Simulation summary

| Crystal | Symmetry | System | Functional | Remark | Result | experiment |
|---|---|---|---|---|---|---|
| Sr2Cu | I4/mcm, tetragonal | - | HISS | - | density of states N(E) averaged over approximately EF ± 0.2 eV 0.679 states/eV per atom | - |
| zinc silicon diarsenide (ZnSiAs2) | R3m, rhombohedral | - | HSE12 | - | calculated band-gap energy 0.00 eV | ZnSiAs2 (chalcopyrite, I-42d): band gap 1.7 eV (300 K, direct) |
| In2GaTeSe2 | P3m1, trigonal | uniaxial [11-20] strain of -1.6% | HISS | - | calculated band-gap energy 0.95 eV | - |
| magnesium boronitride (Mg3BN3) | P4/mmm, tetragonal | ε_biax = +3% in the (001) plane | WC | doubtful: the gap is so narrow that the bands may be crossed or inverted | calculated direct gap Eg,dir 0.310 eV | - |
| Ba2H3Br | P-3m1, trigonal | - | DFT-PBEsol | without LO-TO splitting | highest optical phonon frequency at Γ 898 cm⁻¹ | - |
| Sr4PtAu | P4/mmm, tetragonal | - | DFT (LDA) | - | density of states N(E) averaged over approximately EF ± 0.2 eV 0.621 states/eV per atom | - |
| WMo5N3 | P3m1, trigonal | - | r2SCAN+SOC | - | formation enthalpy -0.27 eV atom⁻¹ | - |
| TaRh2B4 | Immm | -0.75% uniaxial strain along [001] | DFT-r2SCAN | - | longest B–neighbour distance in the first coordination sphere 1.842 Å; mean transverse normal strain 0.222 % | - |
| Sr4CdHgP2As2 | Pm | - | DFT-HSE06 | - | calculated band-gap energy 0.68 eV | - |
| NaLiLaYTe4 | P2/m, monoclinic | - | DFT-r2SCAN | - | average distance between Li and its 6 nearest neighbours 3.117 Å; average distance between Na and its 6 nearest neighbours 3.242 Å | - |
| VPb2I6 | C2/m, monoclinic | - | DFT-r2SCAN | - | calculated band-gap energy 1.89 eV | - |
| Rh6Al2B | Fm-3m, cubic | - | DFT-PBEsol | - | Poisson's ratio (Hill) 0.305; longitudinal wave speed cL in a polycrystal 6.312 km/s; transverse wave speed cT in a polycrystalline solid 3.345 km/s; Debye temperature ΘD from the average sound velocity 472.7 K | - |